[LDA] monoclinic AlZn3Pt4 (C2/m) (remark: doubtful): density of electronic states g(E) within roughly 0.4 eV on either side of the Fermi level = 0.191 states/eV per atom
[PBEsol] tetragonal PtMn2Ti (P4/mmm), neutral hydrogen at an interstitial site, 32-atom host supercell: density of electronic states g(E) within roughly 0.4 eV on either side of the Fermi level = 1.062 states/eV per atom, total magnetic moment per cell = 0.013 μ_B, maximum spin magnetic moment on a single atom = 2.813 μ_B
[HSE12] rhombohedral PdMg3Ca2 (R-3m), zinc-for-magnesium substitution, x_Zn = 8.33%: density of electronic states g(E) within roughly 0.4 eV on either side of the Fermi level = 0.428 states/eV per atom
[LDA] Nb5Te4 (I4/m): density of electronic states g(E) within roughly 0.4 eV on either side of the Fermi level = 0.624 states/eV per atom
[GFN1-xTB (tight binding)] 2H-NbSe2 (remark: doubtful: the cells may differ in a second way, such as a distortion that only some of them made, so their differences needn't come from the stated change): density of electronic states g(E) within roughly 0.4 eV on either side of the Fermi level = 1.123 states/eV per atom
[MS-B86bl] cubic V6GeSb (Pm-3), silicon-for-antimony substitution, 1-in-4 replacement: density of electronic states g(E) within roughly 0.4 eV on either side of the Fermi level = 1.098 states/eV per atom
[MS1] HfZrCS (R3m): density of electronic states g(E) within roughly 0.4 eV on either side of the Fermi level = 0.165 states/eV per atom
[r2SCAN+SOC] mitrofanovite Pt3Te4: density of electronic states g(E) within roughly 0.4 eV on either side of the Fermi level = 0.335 states/eV per atom